Simulation summary

| crystal | system | theory | remark | solute-induced increase in specific grain boundary resistance [fΩ m²] | specific resistance [fΩ m²] | R̄ [%] | G/A (Landauer) [×10¹⁵ S/m²] |
|---|---|---|---|---|---|---|---|
| Ta segregated to the Σ3 (111)[1-10] symmetric tilt GB in body-centred cubic W | substituting for W, 1.44 solute atoms per nm² | r2SCAN + Landauer transport | this method missed its lab check on pure metals' clean boundaries; may not be converged | -0.010 | 1.46 | 55.3 | 0.3788 |